Simulation summary

[r2SCAN with spin–orbit coupling + Boltzmann transport with a constant relaxation time] Ni2Zn3Ge in Fd-3m, r2SCAN structure (remark: the same calculation in r2SCAN missed its lab check on Hall coefficients for a constant mean free path): low-field ordinary Hall constant at 295 K (positive if hole-like) = 2.30 ×10⁻¹⁰ m³/C
[B3LYP-D4/C-PCM with 12 explicit outer waters] aqueous [Al(C5H9NO2)(OH)(H2O)4]²⁺ ion, octahedral, singlet, ligand bound by 1 carboxyl O, protonated at amine N; ligand, in any protonation state: L-prolinate: dav(Al–O_carboxyl) = 1.909 Å, mean Al–O(hydroxido) bond length = 1.825 Å, mean Al–O(water) bond distance = 1.935 Å, number of H-bonds donated by the solute to the outer waters = 9, number of H-bonds accepted by the solute from the outer waters = 2
[CCSD(T)//ωB97X-D3(BJ)] removal of one oxygen atom from an isolated TaO2Br molecule to leave TaOBr (remark: not checked against measurements; a ground state's spin is unsure): 0 K bond dissociation energy = 7.04 eV
[transition-state theory on optB88-vdW//r2SCAN+rVV10 (no better than guessing on published processes)] bare Mo(110) versus amorphous Si3N4 with 4.3 NH2 and 4.3 NH per nm², initial uptake of MoCl5 after the inhibitor N,N-dimethylaniline (100 Pa; a full layer wherever it stays), precursor at 10 Pa (remark: r2SCAN+rVV10 missed its lab check on sticking probabilities; first steps on ideal surfaces, not a film's selectivity; one patch of a glass that a learned potential made; the limits are for a further step that takes 1 s or no time; the slab has a lower form; this approach missed its lab check on selectivity; uptake on Mo(110) may be too high; uptake on Si3N4 may be too high): lower limit of log_10[R_uptake(Mo(110))/R_uptake(Si3N4)] at 550 °C = -3.6, orders of magnitude by which uptake on Mo(110) is faster than on Si3N4 at 550 °C, upper limit = 0.4
[ωB97M-V//ωB97X-D3(BJ)] gas-phase dissociation Si(OMe)3(OEt)⁺ → Si(OMe)3⁺ + OEt (remark: not checked against measurements; a structure keeps a stray imaginary mode): dissociation energy D_0 = 1.83 eV
[harmonic transition-state theory on optB88-vdW//rev-vdW-DF2] the reaction WOI* → WO* + I* on W(110) (remark: the same calculation in rev-vdW-DF2 missed its lab check on barriers): log10 of the forward rate constant in s⁻¹ at 200 °C = 9.2, log10 of the forward rate constant in s⁻¹ at 300 °C = 9.8, log10 of the forward rate constant in s⁻¹ at 400 °C = 10.2, log10 kb (s⁻¹ per site, unit coverages) at 300 °C = 12.9
[ωB97M-V/SMD//B3LYP-D4] Si–Si bond breaking by F⁻ attack on Si(SiH3)F2-SiH3 in water (cluster model for Si), 3 additional explicit H₂O, etchant at 1 mol L⁻¹, associative reaction path (remark: this method missed its lab check): gas-phase electronic energy component of the Gibbs free energy of activation at 25 °C = 67.0 kJ mol⁻¹, continuum solvation contribution to the Gibbs energy of activation at 25 °C = -4.7 kJ mol⁻¹, ZPE contribution to ΔG‡ at 25 °C = -5.7 kJ mol⁻¹, thermal correction to ΔH‡ at 25 °C (ZPE not included) = -2.0 kJ mol⁻¹, −TΔS‡ at 25 °C = 2.0 kJ mol⁻¹
[HSE06 ΔSCF on r2SCAN+rVV10 geometries] hydroxylated (-111) face of monoclinic-phase HfO2 bearing 2.3 terminal and 2.3 bridging OH groups per square nanometer, surface O atom (bonded to Hf, and to Hf of the adsorbate; accepting an H bond from O; level with the adsorbate-free surface's top heavy atom) beside the adsorbed product of the step O-H* + Hf(OiPr)4 → O-Hf(OiPr)3* + iPrOH, adsorbed at an areal density of 0.76/nm² (remark: its lab check passed, but had no case like this; the product may have lower forms): O 1s XPS peak position on a binding-energy scale zeroed at the adsorbate-free surface's vacuum level and calibrated with one measured line = 534.94 eV, O 1s chemical shift referenced to the substrate's own O 1s line = -0.25 eV
[r2SCAN+rVV10//rev-vdW-DF2] CO on TiN(100) with mixed N/Ti termination, slab cell with a surface area of 1.07 nm² (remark: not checked against measurements; the surface itself rearranges; a forced packing, past saturation): average adsorption energy per adsorbate at a coverage of 14.9 nm⁻² (negative if bound) = -0.37 eV
[transition-state theory on optB88-vdW//r2SCAN+rVV10] amorphous Al2O3 with 7.2 OH per nm², reaction O-H* + AsH3 → O-AsH2* + H2, 1.11 nm² cell, gas at 10 Pa (remark: r2SCAN+rVV10 missed its lab check on sticking probabilities; a lower path may exist; one patch of a glass that a learned potential made; the slab has a lower form): Arrhenius activation energy of the surface reaction starting from the adsorbed state at 250 °C = 1.66 eV, log10 of the rate constant from the adsorbed state in s⁻¹ at 250 °C = -4.9, log10 of the reactive uptake coefficient at 250 °C = -16.9
[optB88-vdW//rev-vdW-DF2] the reaction NH2* + O* → NH* + OH* on Al-terminated γ-TiAl(110) (remark: not checked against measurements): reaction energy relative to isolated adsorbed species, without coadsorbate interactions = 0.78 eV
[HSE06-D3(BJ)//r2SCAN+rVV10] bare MgO(100) surface, reaction Mg* + TiF4(g) → [1 Ti in Mg's place, with 2 F adsorbed]* + MgF2(g) at a top Mg atom (originally bonded to 5 O), 1.41 nm² slab cell (remark: not checked against measurements): energy change of the conversion reaction = 0.92 eV
[RPBE] the (31-41) twin boundary in AlB2-type TiB2 (remark: not checked against measurements): specific grain boundary energy = 3.367 J/m^2
[HSE06 on r2SCAN+rVV10 geometries] layered hexagonal (held flat) Al0.75Sc0.25N with Lu on 8.33% of the cation sites, stress-free, one quasi-random Al32Sc12Lu4N48 cell (remark: not checked against measurements): energy relative to the wurtzite phase = 107.9 meV per formula unit
[ωB97M-V//ωB97X-D3(BJ)] encounter complex of RhCl(CO) and NH3 en route to the oxidative-addition product RhH(NH2)Cl(CO) in the gas phase, triplet electronic state (remark: not checked against measurements): enthalpy minus the summed enthalpies of the isolated reactants, all at 298 K = -85.4 kJ mol⁻¹
[RPBE] palladium monosilicide (PdSi) in Pnma, No. 62, Si self-interstitial (remark: not checked against measurements; its lowest form is Si on Pd's site plus Pd interstitial): E_f,eff (300 °C, stoichiometric composition) = 2.21 eV, pair binding energy (Si on Pd's site and Pd interstitial, energy cost of separating the pair) = 0.95 eV
[r2SCAN+rVV10] freestanding ZrO2 membrane with (-111) faces and 5 cation layers, derived from the monoclinic P21/c polymorph, 44 Å² surface cell, 1 × (one O swapped for 2 F) on each of the top and bottom faces (remark: not checked against measurements): surface excess stress parallel to the cell edge of length 6.76 Å (positive values indicate tension) = 2.93 N/m, tension-positive surface stress at right angles to the cell's 6.76 Å side = 3.19 N/m, absolute off-diagonal component of the surface stress tensor, with one axis along the 6.76 Å cell edge = 0.46 N/m
[rev-vdW-DF2] Cl atom adsorbed on Mo(321) at a Cl precoverage of 7.2 nm⁻², slab cell with a surface area of 1.11 nm² (remark: this method missed its lab check on clean surfaces): ΔE_ads (negative for stable adsorption) = -3.95 eV, ΔΔE_ads vs. clean surface (positive = weaker binding) = 0.75 eV
[r2SCAN on HSE06 geometries] cubic boron nitride, C-for-B substitution, charge state 0, total spin 1/2, approximate point group C3v (remark: this charge is never the stable one): summed spin population Σρ(B) = 0.20 electrons, summed spin population Σρ(C) = 0.55 electrons, summed spin population Σρ(N) = 0.25 electrons
[ωB97M-V//r2SCAN+rVV10] amorphous Ta2O5 with 4.7 OH per nm², tetrakis(dimethylamido)hafnium adsorbed on a full inhibitor layer of ethanol (bound by EtOH + OH* → C2H5O* + H2O; 4.7 per nm²), 1.27 nm² cell (remark: not checked against measurements; one patch of a glass that a learned potential made; the slab has a lower form): molecular adsorption energy (negative if bound) = -1.72 eV
[ωB97M-V//PBE0-D3(BJ)] gas-phase reaction In(dmae)3 → In(dmae)2 + dmae, dmae: 2-dimethylaminoethoxo (remark: not checked against measurements): reaction enthalpy for bond cleavage at 298 K = 349.2 kJ mol⁻¹, reaction free energy at 298 K and 1 bar = 282 kJ mol⁻¹, reaction free energy at 500 K and 1 bar = 235 kJ mol⁻¹, reaction free energy at 700 K and 1 bar = 187 kJ mol⁻¹
[ωB97M-V/SMD//B3LYP-D4 with 12 explicit outer waters plus a DLPNO-CCSD(T) correction found without them] binding of the C3H3N2⁻ anion to [Ru(H2O)6]²⁺ yielding [Ru(C3H4N2)(OH)(H2O)4]⁺ + H2O in water, ligand, in any protonation state: pyrazole (remark: the same calculation in ωB97M-V/SMD missed its lab check; the method's mean absolute error on like measurements is 2.3 log units; a structure keeps a stray imaginary mode): log K for binding at 25 °C = 14.5
[CCSD(T)//ωB97X-D3(BJ)] gas-phase dissociative ionization e⁻ + tBuNHNH2 → tBu⁺ + N2H3 + 2 e⁻, parent molecule: tert-butylhydrazine: 0 K thermochemical limit for the reaction = 9.62 eV
[LAK on r2SCAN geometries] a-In–Ga–Zn–O with cation ratio In:Ga:Zn = 1:2:1, Ga atom (bonded to 4 O; 2.50 Å from the defect) at interstitial H (charge +1; as a hydroxyl; nearest metals Ga at 2.3 Å, Zn at 2.4 Å, Ga at 2.5 Å, Zn at 2.7 Å and Ga at 2.9 Å) (remark: such values missed their lab check; a learned potential made the glass; the sign means little, as η is near 1): gallium-71 quadrupolar coupling C_Q = 7.3 MHz